Relaxed structures from a DFT study of the aqueous cleavage of the Ge-O bond of Ge(OGeH3)2(OH)-OGeH3 (a cluster model of GeO2) by OH⁻; 3 further explicit waters

They can include metastable forms and fragments. Learned potentials proposed many of the starting structures.

The reactants' complex (4 Ge, 17 H and 8 O atoms, charge -1, singlet), relaxed in B3LYP-D4 in a continuum of water:
29
pbc="F F F"
O -1.818 -0.878 -0.466
Ge -0.518 -0.142 0.381
O 0.669 0.629 -0.724
Ge 2.481 0.468 -0.677
O 0.425 -1.32 1.347
Ge 0.999 -1.129 3.064
O -1.052 1.137 1.506
Ge -0.33 2.799 1.658
O -1.019 -2.787 -2.089
O -3.078 0.744 -2.104
O 1.008 -3.505 -0.271
O -0.679 2.096 -2.65
H -1.336 -2.035 -1.491
H 2.957 0.735 0.758
H 2.84 -0.95 -1.146
H 2.962 1.545 -1.661
H -0.231 -1.227 3.982
H 1.701 0.231 3.194
H 1.964 -2.307 3.255
H -0.69 3.592 0.391
H 1.191 2.661 1.83
H -1.005 3.374 2.912
H -0.651 -2.347 -2.869
H -3.688 1.272 -1.568
H -2.622 0.123 -1.449
H 0.87 -2.769 0.366
H 0.338 -3.323 -0.969
H -1.567 1.694 -2.517
H -0.122 1.619 -1.994

The products' complex (4 Ge, 17 H and 8 O atoms, charge -1, singlet), relaxed in B3LYP-D4 in a continuum of water:
29
pbc="F F F"
O -0.009 1.133 0.929
Ge 0.818 0.823 -0.552
O 0.336 -0.754 -1.277
Ge 1.355 -2.248 -1.464
O 2.595 0.776 -0.413
Ge 3.555 0.406 1.088
O -1.911 -0.587 1.444
Ge -1.191 -2.2 1.864
O -1.865 2.985 0.828
O -2.26 2.165 -1.8
O 0.531 2.042 -1.836
O -2.409 -0.589 -1.291
H -1.17 0.079 1.254
H 1.945 -2.608 -0.092
H 0.367 -3.306 -1.973
H 2.458 -1.942 -2.492
H 2.822 -0.691 1.876
H 4.915 -0.066 0.555
H 3.673 1.708 1.9
H -1.164 -3.068 0.593
H -2.123 -2.805 2.927
H 0.229 -1.962 2.406
H -1.108 2.316 0.887
H -1.442 3.854 0.883
H -2.226 2.536 -0.887
H -2.438 -0.597 -0.305
H -0.445 2.161 -1.942
H -2.387 1.196 -1.657
H -1.451 -0.756 -1.453

An intermediate (4 Ge, 17 H and 8 O atoms, charge -1, singlet), relaxed in B3LYP-D4 in a continuum of water:
29
pbc="F F F"
O -1.221 0.15 -1.741
Ge 0.337 0.169 -0.763
O 1.331 1.679 -0.757
Ge 2.647 2.094 -1.923
O -0.665 0.812 0.705
Ge -0.628 2.515 1.287
O 0.936 -1.231 0.241
Ge 1.217 -1.132 2.031
O -2.896 -1.828 -0.744
O -2.676 -0.595 1.727
O 1.186 -0.574 -2.286
O -0.596 -3.446 -0.425
H -1.009 -0.173 -2.631
H 3.155 3.455 -1.41
H 3.762 1.035 -1.856
H 2.07 2.225 -3.343
H -1.753 2.575 2.343
H 0.729 2.828 1.943
H -0.93 3.485 0.13
H -0.093 -1.402 2.789
H 1.816 0.239 2.38
H 2.231 -2.263 2.291
H -2.358 -1.126 -1.181
H -2.946 -1.499 0.183
H -1.902 -0.071 1.364
H -1.453 -2.982 -0.555
H 1.979 -1.057 -2.013
H -2.285 -1.168 2.403
H 0.016 -2.712 -0.189
